Calculated properties

| Compound | Symmetry | Case | Theory | Remark | Result |
|---|---|---|---|---|---|
| Ti_5/GaN(10-10) (clean surface) | - | lowest form found, unreacted with the surface | r2SCAN+rVV10 | this method missed its lab check; the intact adatom is only metastable; rests on an intact structure that is metastable against reacting with the surface; the program warned about an electronic state | energy to remove one atom from the cluster as an isolated adatom -0.20 eV |
| adsorbate-free GaN(11-20) | - | neutral Y atom on Ga's site, 1.14 nm² cell | RPBE//r2SCAN+rVV10 | r2SCAN+rVV10 missed its lab check | segregation energy from the fifth atomic layer to the surface layer (negative if favourable) -1.68 eV; ΔE_seg, 5th → 2nd atomic layer (< 0 if favourable) -0.25 eV; third-atomic-layer segregation energy referenced to the fifth atomic layer (negative if exothermic) -0.14 eV; segregation energy from the fifth atomic layer to the fourth atomic layer (negative if favourable) 0.03 eV |
| single sheet of h-BN | - | reaction NH3 → NH2* + H* (dissociative adsorption), 1.35 nm² cell | HSE06-D3(BJ)//r2SCAN+rVV10 | not checked against measurements | adsorption energy E_ads of the reactant (negative = exothermic) -0.12 eV; reaction energy relative to the separated reactants 1.57 eV |
| centrosymmetric orthorhombic (Pbcn) HfO2 with Be dopants on 3.12% of the metal sites and dopant-compensating vacancies on 1.56% of the O sites | - | clamped to the polar phase's (001) plane at -2% biaxial strain, in its own lowest orientation, one quasi-random Hf31BeO63 cell | PBEsol | not checked against measurements | short lattice constant of the pseudocubic cell 4.932 angstrom; intermediate pseudocubic lattice parameter 5.125 angstrom; largest pseudocubic lattice parameter 5.704 angstrom |
| Ni/Ir(111) (single adatom) | - | unreacted with the surface | RPBE | the same calculation in r2SCAN+rVV10 missed its lab check | E_bind vs. free atom (> 0 if bound) 3.51 eV |
| ferroelectric orthorhombic hafnium(IV) oxide | - | lanthanum-on-hafnium substitution paired with a lanthanum-on-hafnium substitution, in its lowest form at each charge | DD-r2SCAN | not checked against measurements | lowest eigenvalue of the elastic dipole tensor in charge state 0 (positive for lattice expansion) 30.9 eV; P2 (q = 0), elastic dipole tensor eigenvalue with P1 ≤ P2 ≤ P3 (positive for expansion) 37.6 eV; highest principal component of the elastic dipole tensor, P_max (charge state 0, positive for expansion of the host) 48.7 eV |
| reaction of SiCl(CH3)(OCH3)2 with CH3OH to form SiCl(OCH3)3 and CH4 in the gas phase | - | - | PBE0-D3(BJ)//ωB97X-D3(BJ) | the same calculation in ωB97M-V missed its lab check on activation energies | ΔH‡ (298 K, singlet path, vs. separated reactants) 148.4 kJ mol⁻¹ |
| sandwich of m-phase HfO2(010) between molybdenum (110) slabs (oxygen content raised by 5.6 atoms per nm²) | - | O atom (bonded to 2 Hf at 2.02 to 2.06 Å and 1 Mg at 2.06 Å; bonded to the added Mg; 4.5 Å into the monoclinic HfO2(010) from the electrode's outer plane) at Mg on Hf's site (3.2 Å into the monoclinic HfO2(010) from the electrode's outer plane) in a stack | LAK ΔSCF on r2SCAN geometries | atoms' shifts narrowly missed their lab check; one small model of the interface | O 1s BE shift vs. the same atom without the defect -0.53 eV |
| HfO2/GaAs(110) | - | Ga atom (bonded to 1 O at 1.98 Å and 3 As at 2.46 to 2.48 Å; 2.5 Å from the defect's centre; 1.0 Å into the GaAs from the interface) at an As dangling bond (backed by three Ga) (charge 0; spin moment 1 μB; 1.1 Å into the GaAs from the interface) in a stack | HSE06 | one small model of the interface | q_Ga (IAO, ground state) 0.29 e |
| hydroxylated β-Ga2O3(010) (5.8 terminal OH/nm², 5.8 bridging OH/nm²) | - | C atom (in C2H6GaO; bonded to 2 H, C and Ga) of the adsorbed product of the step O-GaEt2* + H2O → O-GaEt(OH)* + C2H6 (earlier: GaEt3 binds at O-H and loses Et as C2H6), coverage 0.73 per nm² | r2SCAN ΔSCF on r2SCAN+rVV10 geometries | not checked against measurements; the product may have lower forms | C 1s chemical shift relative to C bonded to 2 H, C and Ga in gas-phase Ga(C2H5)3 -0.07 eV; initial-state C 1s shift relative to C bonded to 2 H, C and Ga in triethylgallium vapour 0.79 eV; final-state (screening) part of the C 1s shift (relative to C bonded to 2 H, C and Ga in gaseous GaEt3) -0.86 eV |
| amorphous InGaZnO4 of low density (5.53 g/cm³) | - | In atom (neighbours O at 2.01, 2.11, 2.16, 2.17 and 2.22 Å; nearest metal Ga at 2.93 Å; 5.87 Å from the defect) at an O vacancy holding one H (charge 0; as H on metal; the missing O was bonded to 1 In, 1 Ga and 1 Zn; nearest metals Ga at 1.7 Å, Zn at 2.2 Å, In at 2.3 Å, Ga at 2.8 Å and Ga at 3.3 Å) | HSE06 on r2SCAN geometries | not checked against measurements; a learned potential made the glass; it may ionize in a larger cell; this method's Ga and In couplings were 30 to 70% too small in two measured radicals; the isotropic part lacks core polarization; this form is never the stable one in HSE06 | isotropic hyperfine interaction with the indium-115 nucleus 181 MHz; principal value of A(¹¹⁵In) with the smallest magnitude 178 MHz; ¹¹⁵In A-tensor principal value (middle by absolute value) 178 MHz; ¹¹⁵In hyperfine coupling tensor principal component (largest in magnitude) 186 MHz |
| SiO2(101) (α-cristobalite, 4.9 single silanols/nm²) | - | band of the Si-O stretch of OH bonded to Si (2 modes per cell) at the reacting site before the step Hf-O-H* + SiH(NMe2)3 → Hf-O-SiH(NMe2)2* + HNMe2 (earlier: HfCl4 binds at O-H and loses Cl as HCl, then H2O replaces the grafted group's Cl with OH, releasing HCl (three times)), 1.6 nm² cell | PBEsol | not checked against measurements | absolute IR intensity A per cell (E-field perpendicular to the surface) 67 km/mol |
| bare monoclinic ZrO2(-111) | - | band of the Mo-O stretch of O bonded to Mo and Zr (the higher in wavenumber of 2 such; one mode per cell) at the reacting site after the step MoO2Cl2 → MoO2Cl* + Cl*, 1.3 nm² cell | PBEsol | not checked against measurements; the product may have lower forms | absolute IR intensity A per cell (E-field perpendicular to the surface) 9.3 km/mol |
| amorphous indium zinc oxide with an atomic In:Zn ratio of 5:1 | - | Zn atom (bonded to 5 O; 2.46 Å from the defect) at an O vacancy holding two H (charge +2; as one H on metal and a hydroxyl; the missing O was bonded to 2 In and 1 Zn; nearest metals Zn at 1.8 Å, In at 2.2 Å, In at 2.5 Å, In at 3.4 Å and In at 3.4 Å) | LAK on r2SCAN geometries | such values missed their lab check; a learned potential made the glass | ⁶⁷Zn quadrupolar coupling constant C_Q -35.7 MHz |
| Ta | Im-3m | randomly placed Rh atoms on Ta sites, 3.0 per 100 lattice sites, atoms at rest, averaged over directions | r2SCAN + Kubo-Greenwood on PBEsol geometries | - | residual electrical resistivity 6.8 μΩ·cm; concentration-normalised residual resistivity of the defects 2.3 μΩ cm per % of sites |
| wurtzite aluminium nitride | No. 186 | boron-on-aluminum substitution paired with a carbon-on-nitrogen substitution, charge 0, spin 1/2, about C1 symmetry, nucleus: Al with 3 N at 1.87 to 1.90 Å and 1 C at 2.00 Å, 2.0 Å from the atom with the most spin | PBEsol on HSE06 geometries | the isotropic part lacks core polarization | isotropic ²⁷Al HFCC -17.7 MHz; ²⁷Al anisotropic hyperfine constant b (A∥ = a + 2b) 2.20 MHz |
| gas-phase oxidative addition NbCp(CO)3 + SiH2Cl2 → Nb(SiH2Cl)CpCl(CO)3 | - | - | ωB97M-V//ωB97X-D3(BJ) | this method missed its lab check on activation energies; part of the path wasn't followed, so the barrier may be higher | ΔH‡ (298 K, singlet path, vs. separated reactants) -18.5 kJ mol⁻¹ |
| pristine Ti(0001) | - | surface Ti atom (bonded to H and 9 Ti; level with the adsorbate-free surface's top heavy atom; one of 2 alike) beside the adsorbed product of the step NH3 → NH2* + H* (NH3 dissociates at a bond to H), coverage 0.84 per nm² | RPBE ΔSCF on r2SCAN+rVV10 geometries | its lab check passed, but had no case like this; the product may have lower forms | BE(Ti 2p3/2) relative to the Fermi edge with single-line experimental calibration 453.73 eV; binding energy offset of the titanium 2p3/2 photoemission peak from the substrate's own peak 0.00 eV |
| amorphous multicomponent oxide with In, Ga and Zn cations in a mole ratio of 1:4:1 | - | O atom (neighbours Ga at 1.80 Å (which has 3 O), Ga at 1.95 Å (5 O), Zn at 1.95 Å (4 O); 2.7 Å from the defect) at an O vacancy (charge +2; the missing O was bonded to 1 In, 1 Ga and 1 Zn; nearest metals Ga at 2.4 Å, Zn at 2.6 Å, In at 2.6 Å, Ga at 2.8 Å and Ga at 2.9 Å) | LAK with a full core hole on r2SCAN geometries | such values missed their lab check; a learned potential made the glass | O K-edge onset energy relative to that of the same atom in the defect-free cell -1.46 eV; O K-edge absorption centroid shift relative to the same atom without the defect -0.15 eV |
| polar orthorhombic ZrO2 (space group 29) with cation-site Ga at 6.25% and compensating O vacancies on 1.56% of the O sublattice | - | (001) film at +1% biaxial strain, one quasi-random Zr30Ga2O63 cell, lowest unconstrained path found for polarization reversal in 32 formula units | HSE06 on r2SCAN+rVV10 geometries | not checked against measurements; the path passes a structure below both polar states | transition-state energy for polarization switching, relative to the initial polar state 13.9 meV per formula unit |
| bare Ru(0001) surface | - | band of the Ru-O stretch of O bonded to Ru (one mode per cell) at the reacting site after the step RuO4 → RuO3* + O*, 1.0 nm² cell | PBEsol | the product may have lower forms | average bond length for the stretching mode 1.673 angstrom |
| antipolar orthorhombic (Pbca) Hf0.5Zr0.5O2 with Sr on 3.12% of the cation sites and compensating vacancies on 1.56% of the O sites | - | clamped to the polar phase's (111) plane at -1% biaxial strain, in its own lowest orientation, one quasi-random Zr16Hf15SrO63 cell | HSE06 on r2SCAN+rVV10 geometries | not checked against measurements | energy relative to the polar orthorhombic Pca2_1 film -15.2 meV per formula unit |
| a-GeSe2 | - | one CH4 molecule, at one cell's bottleneck, in a ring of 10 Ge and 10 Se atoms, centred 2.56 Å from the nearest atom of the undisturbed glass, closest contact H to Se 2.61 Å | r2SCAN+rVV10 | a learned potential made the glass | length of the jump through the saddle point 6.2 angstrom; largest shift in position of a glass atom from before to after the hop 0.3 angstrom; saddle-point energy of that single hop relative to its higher-energy endpoint (lower-precision settings) 0.72 eV; ETS − E(deeper site) for that single hop at coarser settings 0.72 eV |
| sapphire (aluminum(III) oxide) | - | gold-on-aluminum substitution, charge -1, spin 1/2, about C1 symmetry, nucleus: O with 3 Al at 1.81 to 1.93 Å and 1 Au at 2.05 Å, 2.05 Å from the atom with the most spin | r2SCAN on HSE06 geometries | the sign means little, as η is near 1 | electric quadrupole interaction constant eQV_zz/h of O-17 -2.69 MHz |